Computed values

| formula | case | method | rise of the leaving fragment at t = 192.46 fs [Å] | rise of the leaving fragment at t = 267.45 fs [Å] | rise of the leaving fragment at t = 366.45 fs [Å] |
|---|---|---|---|---|---|
| initially bare W(110), then modified (added O: 1.2 per nm²) | recoil ejection of WO from the surface, kick along the outward normal to the group WO as a whole with ligands that it shared with its neighbours, which has 10 W-W and 2 O-W bonds to the surface and whose W lies 1.16 Å below the highest atom, 0.85 nm² cell at 0 K, one trajectory after a recoil of 11.56 eV, the departing fragment being the kicked atoms with any ligands that hung on them, less any that have broken away | r2SCAN molecular dynamics | 3.51 | 4.01 | 4.50 |